Calculated properties

We ran RPBE + harmonic transition-state theory on Sᵢ migration in Ni (nickel) (Fm3̄m) (FM order, H₂S/H₂ atmosphere with 1 bar of each gas, extrapolated from the dilute limit with compound formation suppressed) (remark: not checked against measurements) and found that its log10 P (permeability in atoms/m/s, T = 100 °C) is -23.3, its log10 P (permeability in atoms/m/s, T = 400 °C) is -3.7 and its log10 P (permeability in atoms/m/s, T = 800 °C) is 5.5.

We ran PBEsol + harmonic transition-state theory on rescaled r2SCAN geometries and vibrations on Fᵢ migration in C1 N1 Ti2 (I4₁/amd) (parallel to [001], the direction of highest diffusivity, in F₂ gas at 1 bar, treated as a dilute solid solution with no compound phases, at equilibrium F replaces one N and pushes it off its site) (remark: not checked against measurements; the lowest interstitial has a host atom off its site, which may take a high barrier to reach; in the undisturbed crystal it would dissolve less, bind to vacancies much more strongly and perhaps move faster; reaching this path from the most stable site may cost more) and found that its log10 P (permeability in atoms/m/s, T = 100 °C) is -31.1, its log10 P (permeability in atoms/m/s, T = 400 °C) is -9.3 and its log10 P (permeability in atoms/m/s, T = 800 °C) is 0.8.

When Bᵢ migration in Zr (zirconium) (P6₃/mmc) (fastest diffusion direction, in the (001) plane, p(B₂H₆) = p(H₂) = 1 bar, assuming a dilute solution and no compound formation) is calculated with RPBE + harmonic transition-state theory on rescaled r2SCAN geometries and vibrations (remark: the same calculation in r2SCAN missed its lab check on diffusivities; beyond the dilute limit, so only a formal value), the log10 P (permeability in atoms/m/s, T = 100 °C) is 17.1, the log10 P (permeability in atoms/m/s, T = 400 °C) is 22.1 and the log10 P (permeability in atoms/m/s, T = 800 °C) is 24.5.

When Nᵢ migration in Ta₂C (tantalum hemicarbide) (P3̄m1) (parallel to the (001) plane, where diffusion is fastest, p(N₂) = 1 bar, dilute limit, compound formation neglected) is calculated with r2SCAN+rVV10 + harmonic transition-state theory on rescaled r2SCAN geometries and vibrations (remark: not checked against measurements; one saddle of the network is mostly a move of host atoms, with an assumed prefactor; beyond the dilute limit, so only a formal value), the log10 P (permeability in atoms/m/s, T = 100 °C) is 0.5, the log10 P (permeability in atoms/m/s, T = 400 °C) is 8.2 and the log10 P (permeability in atoms/m/s, T = 800 °C) is 11.8.

When Oᵢ migration in TaB₂ (tantalum diboride) (P6/mmm) (fastest diffusion direction, in the (001) plane, p(H₂O) = p(H₂) = 1 bar, assuming a dilute solution and no compound formation) is calculated with RPBE + harmonic transition-state theory on rescaled r2SCAN geometries and vibrations (remark: not checked against measurements; the real crystal is probably full of vacancies, unlike this ideal one; a lower path may have been missed), the log10 P (permeability in atoms/m/s, T = 100 °C) is -46.7, the log10 P (permeability in atoms/m/s, T = 400 °C) is -17.0 and the log10 P (permeability in atoms/m/s, T = 800 °C) is -3.1.

We ran PBEsol + harmonic transition-state theory on rescaled r2SCAN geometries and vibrations on N migration by the interstitial mechanism in TiSi2 (Cmcm) (in the fastest direction, along [001], under 1 bar of N2, as if the solution stayed dilute and no compound formed) (remark: not checked against measurements; an unconverged hop may be higher) and found that its log10 P (permeability in atoms/m/s, T = 100 °C) is -9.8, its log10 P (permeability in atoms/m/s, T = 400 °C) is 2.5 and its log10 P (permeability in atoms/m/s, T = 800 °C) is 8.3.